DFT results

At the r2SCAN meta-GGA level, IrCoCu2Al6 (P3m1) shows a lattice constant a of 4.094 Å, a c lattice constant of 10.04 Å, a mass density of 6.156 g/cm3, a nearest-neighbor distance averaged over all atoms of 2.434 Å, a shortest Ir nearest-neighbour distance of 2.416 Å and a first-shell Ir bond distance (max.) of 2.824 Å.
At the DFT (PBEsol) level, Li2In2SiS6 (Cc) shows a formation energy of -0.89 eV per atom.
At the r2SCAN meta-GGA level, Ba8Cu3Au3Zn2 (Fmm2) (Fmm2 ordering, 25% unlike pairs) shows a density of states within about 0.4 eV of the Fermi energy of 0.743 states/eV per atom and a ΔE relative to the Fmm2 ordered structure (100% unlike pairs) of -1.153 meV/atom.
According to DFT (PBEsol), CsAuHgS2 (Cmme) has a formation energy of -0.55 eV per atom.
As measured, unstrained Co2FeSi (Fm-3m) has a = 5.64 Å (bulk). According to DFT (PBEsol), L21 Co2FeSi (-1.5% [111] uniaxial strain) has a lattice constant a of 5.531 Å, a mass density of 7.925 g/cm3, a nearest-neighbor distance averaged over all atoms of 2.363 Å, a shortest Fe nearest-neighbour distance of 2.368 Å, a first-shell Fe bond distance (max.) of 2.404 Å and an average strain perpendicular to the loading direction of 0.365 %.
At the GFN1-xTB (tight binding) level, pyrite-type SiN2 (-2.4% [001] uniaxial strain) (remark: doubtful) shows a m_e* of 1.68 m_e.
At the r2SCAN meta-GGA level, Pt5Cu (P4/mmm) shows a formation energy of -0.05 eV per atom.
According to DFT (PBEsol), HfTiNbSn (P4mm) (+1.6% biaxial strain in the (001) plane, other dimensions held) has a density of states within about 0.2 eV of the Fermi energy of 0.730 states/eV per atom, an avg. Fermi velocity v_F of 3.538 10⁵ m/s, an E_strain of 7.875 meV/atom and an avg. in-plane stress (+ = tension) of 4.400 GPa.
At the AM05 level, Au2In2C3 (R3m) shows an average volume per atom of 16.6 Å³/atom.
According to GW (G0W0 from r2SCAN), Pb7SnS6Se2 (C2/m) (-1% equibiaxial strain in (100)) has a theoretical lowest direct bandgap of 0.463 eV.
According to PET-OMAD-S (machine-learned potential), HgZn3Se3Te (R3m) has an incompressibility of 55 GPa.
At the DFT (PBEsol) level, BeZnTe2 (Pm) (Pm order with 50% unlike pairs) shows an average volume per atom of 24.8 Å³/atom.
At the rev-vdW-DF2 level, TiMo3S6Te2 (P3m1) (+0.8% equibiaxial strain in (0001)) shows a theoretical energy gap of 0.00 eV.
At the optPBE-vdW level, LuHBrI (P-3m1) (P-3m1 ordering, 25% unlike pairs) (remark: doubtful: it includes the strain energy of another functional's geometry) shows a formation energy of -1.50 eV per atom.
At the PBEsol+DMFT level, HfMnCoPt (Pmmm) (-1% equibiaxial strain in (001)) shows a maximum dynamically screened moment of a d shell in the paramagnetic state of 3.189 μB and a largest equal-time local magnetic moment of any d shell of 3.414 μB.
At the HSE06 hybrid DFT level, Cs3RbOI2 (Immm) (-1% biaxial strain in the (001) plane) shows an average volume per atom of 45.7 Å³/atom.